Simulation summary

| Formula | Space group | System | Functional | Remark | Result |
|---|---|---|---|---|---|
| the reactant complex of the gas-phase silylation ScBr3 + SiH4 → Sc(SiH3)Br2 + HBr | - | singlet | ωB97X-D3(BJ) | - | H-Br distance (bond that the reaction forms) 3.25 Å; H-Br Mayer bond order (bond that the reaction forms) 0.00 |
| hydroxylated monoclinic HfO2(-111), with 2.3 terminal OH and 2.3 bridging OH per nm² | - | band of the rock of CH2 bonded to C and Zn (one mode per cell) at the reacting site after the step O-H* + ZnEt2 → O-ZnEt* + C2H6, 1.3 nm² cell | rev-vdW-DF2 | such values missed their lab check in r2SCAN+rVV10; the product may have lower forms | harmonic wavenumber 624 cm-1 |
| amorphous Si$_{3}$N$_{4}$, surface groups: 4.3 NH$_{2}$/nm² + 4.3 NH/nm² | - | reaction [C6H5S]* + HfCp(NMe2)3 → NMe2* + [C6H5S]Hf(C5H5)(NMe2)2 (HfCp(NMe2)3 = (cyclopentadienyl)tris(dimethylamido)hafnium) at a full inhibitor layer of benzenethiol (bound by PhSH + NH2* → C6H5S* + NH3; 3.4 per nm²), less one molecule per cell,, 1.16 nm² periodic slab, gas held at 10 Pa | transition-state theory on rev-vdW-DF2//r²SCAN+rVV10 | not checked against measurements; from a constrained structure, not a true saddle; its edge-sharing tetrahedra may be unusually reactive; one patch of a glass that a learned potential made; the final products' energy is unknown; the slab has a lower form; with estimated vibrations | log10 of the net rate per site in s⁻¹, ignoring competing reactions (150 °C) -46.2; log10 of the net rate per site in s⁻¹, ignoring competing reactions (250 °C) -38.4; log10 of the net rate per site in s⁻¹, ignoring competing reactions (350 °C) -33.1 |
| InP | F$\bar{4}$3m | Be on In's site at the coherent twin boundary on (111), rotational twin, -1 charge state, energy zero at its bulk site on the lower-energy side of the polar interface | HSE06 on r²SCAN geometries (VASP) | not checked against measurements; uncertain by about 0.005 eV from the potential step across the fault | site energy (1.3 Å from the fault's middle towards the anion face, in hexagonal stacking) 0.033 eV; site energy (2.1 Å from the fault's middle towards the cation face, in cubic stacking) 0.016 eV; site energy (4.7 Å from the fault's middle towards the anion face, in cubic stacking) 0.001 eV |
| bond scission of adsorbed CH$_{2}$CHCH$_{2}$ that gives CH$_{2}$CHCH* and H* on iridium (211) | - | - | RPBE//rev-vdW-DF2 | not checked against measurements | reaction energy (each species adsorbed separately) 0.06 eV |
| Br in place of one Ti atom 4.2 Å below the Si-terminated C49-TiSi2(021) surface | - | axes a < c < b, Br relaxes off the site | RPBE on rescaled rev-vdW-DF2 geometries | the same calculation in rev-vdW-DF2 missed its lab check on pure metals; the real surface would probably be partly covered by its own adatoms | substitution energy (Br taken from gaseous HBr minus ½ H2, Ti returned to solid Ti) 7.12 eV |
| HfCp2Cl2 adsorbed on amorphous Al2O3 with 7.2 OH per nm² | - | coverage 0.90 per nm², intact | r²SCAN+rVV10 | one small patch, and a learned potential made the glass; the surface is metastable, as it has a lower form | deformation energy of the surface 0.72 eV; deformation energy of the adsorbate 1.31 eV; interaction energy of the deformed adsorbate and surface -3.41 eV; nonlocal dispersion term of the adsorption energy -0.67 eV |
| amorphous phase of In-Ga-Zn-O with 1:1:4 cation stoichiometry | - | O atom (neighbours Ga at 1.83 Å (which has 3 O), Zn at 1.90 Å (4 O), Zn at 2.02 Å (5 O); 2.44 Å from the defect) at an O vacancy holding one H (charge -1; as H on metal; the missing O was bonded to 2 Ga and 1 Zn; nearest metals Ga at 1.8 Å, Zn at 1.9 Å, Ga at 2.7 Å, Ga at 3.1 Å and Ga at 3.4 Å) | r²SCAN ΔSCF | not checked against measurements; a learned potential made the glass; it may ionize in a larger cell; metals trap two of the electrons, and in HSE06 such forms are almost never as stable as charge +1; without the cell's charged background, about 0.2 eV higher per unit of positive charge | core-level O 1s binding-energy shift (relative to its element's mean in the defect-free film) -0.96 eV |
| 2H-MoS$_{2}$ | - | $\mathrm{O_{S}}$–$\mathrm{P_{S}}$ center, 2H polytype, at the measured lattice, charge -1, atom: P with 3 Mo at 2.44 Å and 1 O at 2.81 Å, part of the defect | r²SCAN | - | Bader charge of P (ground state) -0.41 e |
| amorphous In-Ga-Zn oxide (In:Ga:Zn = 5:1:6) | - | Zn atom (bonded to 4 O; 2.96 Å from the defect) at interstitial H (charge +1; as a hydroxyl; nearest metals Zn at 2.5 Å, In at 2.5 Å, Ga at 2.6 Å, Zn at 2.7 Å and Zn at 3.0 Å) | r²SCAN | such values missed their lab check; a learned potential made the glass; includes a lasting rearrangement of the glass | quadrupole coupling C_Q of ⁶⁷Zn 21.1 MHz; field-gradient asymmetry η 0.57 |
| TaAs | I4$_{1}$md | free-standing 1.64 nm diameter [100] nanowire, 42 atoms/cell, cell formula Ta$_{21}$As$_{21}$, 300 K, I ∥ wire axis | PBEsol on rescaled r²SCAN geometries | not checked against measurements; partly reconstructed from the ideal cut; functionals differ widely on its moments; its moments gain little, and may vanish with more k-points; the k-mesh may miscount a channel | ballistic conductance 4.79 G₀; ballistic conductance per cross-sectional area 0.177 ×10¹⁵ S/m²; ratio to the bulk's ballistic conductance per area 4.38; ratio to the bulk's conductivity (at the same constant relaxation time) 1.31 |
| trifluoroacetylacetone (enol) adsorbed on Si(100)-(2×1), with one Cl on each dimer atom | - | adsorbed without dissociation, 0.85/nm² | r²SCAN+rVV10 | - | shortest nonbonded distance from adsorbate C to surface Cl 3.30 Å |